Crystal; Case; Functional; Remark; Result
P on Si's site near the interface of Si4O5N2 on Si(001); 1.6 Å into the amorphous Si4O5N2 from interface 2, at a site bonded to 1 N + 3 O; HSE06; one site in one model; "total spin magnetisation in charge state +1 0.00 μB; shortest bond distance from the P atom, to a neighbouring O, charge state +1 1.516 Å; intrinsic atomic orbital (IAO) partial charge of P in charge state +1 2.15 e"
interstitial Zn near the interface of amorphous SiO2 on amorphous InGaZnO4 (model 2); 6.6 Å into the amorphous InGaZnO4 from interface 2, bonded to 4 O at charge +2; HSE06; "one site in one model; the defect moves or rebonds away from this site"; "total spin magnetisation in charge state +2 0.00 μB; shortest bond distance from the Zn atom, to a neighbouring O, charge state +2 1.874 Å; intrinsic atomic orbital (IAO) partial charge of Zn in charge state +2 1.53 e"
P_Cl in free-standing monolayer β-ZrNCl; -; HSE06; such sites, shapes and spins missed their lab check; "total spin magnetization for charge state -2 0.0 μB; d_NN(P–Zr), q = -2 2.57 Å; net Bader charge of P in the -2 charge state -1.29 e"
H at an interstitial site near the interface between (11-20)-oriented 4H-SiC and its SiO2 overlayer; depth of 2.2 Å in amorphous SiO2 from interface 1, 1 O neighbor(s) in charge state +1, 1 O neighbor(s) in charge state -1; HSE06; "one site in one model; the defect moves or rebonds away from this site; its depth differs with its charge"; "total spin magnetisation in charge state +1 0.00 μB; shortest bond distance from the H atom, to a neighbouring O, charge state +1 0.965 Å; intrinsic atomic orbital (IAO) partial charge of H in charge state +1 0.41 e"